Within DFT-r2SCAN, the Σ9 (221)[11̄0] symmetric tilt grain boundary in CsCl-type RuAl doped with interstitial carbon (solute coverage of 1.25 nm⁻²) (remark: not checked against measurements) is found to have a lowest segregation energy relative to the same kind of site in bulk RuAl (negative if bound) of -0.97 eV.